Calculated properties

With DFT (r2SCAN), we obtain for K₆SbBi (P6̄m2) a mean electron mass of 0.13 m_e.

Calculations on Al₂O₃ (R3m) (+0.8% uniaxial strain along [0001]) with DFT (PBE) yield a mean transverse strain of -0.123 %.